{"formula": "MoSSe9V4", "sg": "No. 160", "xc": "HSE06+D3(BJ)", "largest spin moment on one atom [μB]": 1.348}
{"formula": "ordered Ga0.2Al0.8P0.2As0.8", "sg": "No. 44", "case": "(100) face, 8.0 Å thick film", "xc": "HSE", "surface energy [J/m²]": 0.81}
{"formula": "GaRhY", "sg": "No. 62", "xc": "GGA-PBEsol", "density of states within about 0.4 eV of the Fermi level [states/eV per atom]": 0.585}
{"formula": "C2Ta2Ti", "sg": "No. 15", "case": "N dopant on a C site (N(C)), substituted fraction x = 1/12", "xc": "r2SCAN+D3(BJ)-ATM", "substitution energy [eV]": -1.38}
{"formula": "ordered GaP0.5As0.5", "sg": "No. 26", "case": "neutral vacant P site (Va(P)) (site 1 of 2), periodic cell with 32 atoms", "xc": "GGA-PBEsol", "remark": "doubtful", "net spin moment of the cell [μB]": 0.169, "largest spin moment on one atom [μB]": 0.017}
{"formula": "AuRbSe3U", "sg": "No. 63", "xc": "DFT-LDA", "net magnetic moment [μB per atom]": 0.33}
{"formula": "In7PAs4Sb2", "sg": "R3m", "case": "neutral As vacancy (site 3 of 4), 42-atom cell, from the pure elements", "xc": "MACE-MPA-0 (machine-learned potential)", "formation energy [eV]": 1.58}
{"formula": "Cu3Au-type Cu3Pt", "case": "As dopant on a Pt site (As(Pt)), substituted fraction x = 1/8", "xc": "r²SCAN", "density of states within about 0.4 eV of the Fermi level [states/eV per atom]": 0.328}
{"formula": "AuBiOS", "sg": "No. 67", "case": "Mg dopant on a Bi site (Mg(Bi)), substituted fraction x = 1/8", "xc": "HISS", "density of states within about 0.4 eV of the Fermi level [states/eV per atom]": 0.095}
{"formula": "Bi2O6Sr", "sg": "No. 162", "measured": "optical gap 2.0 eV (diffuse reflectance)", "xc": "SCAN+rVV10", "theoretical widest gap near the Fermi level [eV]": 1.778, "theoretical gap between filled and empty levels [eV]": 1.778}
{"formula": "CuNi3", "sg": "No. 25", "case": "Co dopant on a Ni site (Co(Ni)) (site 1 of 3), substituted fraction x = 1/24", "xc": "r²SCAN", "density of states within about 0.4 eV of the Fermi level [states/eV per atom]": 1.092, "spin polarisation near the Fermi level [%]": -70.28, "net spin moment of the cell [μB]": 16.52, "largest spin moment on one atom [μB]": 2.069}
{"formula": "Fr4NaLi3Te4", "sg": "I-42m", "xc": "GGA-PBEsol", "formation energy [eV per atom]": -1.00}